Simulation summary

Task: estimate the r2SCAN molecular dynamics result for the recoil ejection of F from the surface of AlN(0001), with three F for every four top Al atoms (kick along the outward normal to the F atom, which has 2 F-Al bonds to the surface and lies 0.49 Å below the highest atom, 1.00 nm² cell at 0 K, one trajectory after a recoil of 8.005 eV) (remark: the fragment may still share charge with the slab where its flight was stopped).
Answer: greatest force pulling the F back 3.37 eV/Å, rise of the F at the greatest force 0.72 Å, angle of its flight from the normal (as the F comes clear) 6 degrees, kinetic energy of its lateral motion (as the F comes clear) 0.02 eV, kinetic energy of the slab (as the F comes clear) 0.34 eV and largest displacement in the slab (as the F comes clear) 0.24 Å